r²SCAN ΔSCF on r²SCAN+rVV10 geometries gives a surface Zn atom (bonded to 3 O, and to N of the adsorbate; 1.5 Å below the adsorbate-free surface's top heavy atom) beside intact adsorbed Zr(NMe2)4 on bare a-InGaZnO4 surface (surface coverage 0.86 nm⁻²) (remark: its lab check passed, but had no case like this; one small patch, and a learned potential made the glass; partly dissociated, with a bond stretched by over 18%) a Zn 2p3/2 CLS relative to the substrate component of 0.29 eV, a Zn 2p3/2 CLS in the initial-state approximation, relative to the substrate peak of 0.45 eV and a relaxation contribution to the Zn 2p3/2 chemical shift with respect to the substrate peak of -0.16 eV.
PBEsol ΔSCF on r²SCAN+rVV10 geometries gives a surface Zn atom (bonded to 3 O, and to Cl of the adsorbate; 1.4 Å below the adsorbate-free surface's top heavy atom; one of 3 alike) beside reacted BCl3 (split into BCl (on O) and 2 × Cl (on Zn)) on hydroxylated (0001) surface of wurtzite ZnO with 5.6 bridging OH groups per nm² (surface coverage 0.92 nm⁻²) (remark: its lab check passed, but had no case like this; the slab has an unscreened polarization field; the slab's own field lowers the top's lines by roughly 0.2 eV against the substrate's; other products may be lower) a Zn 2p3/2 CLS relative to the substrate component of 0.40 eV.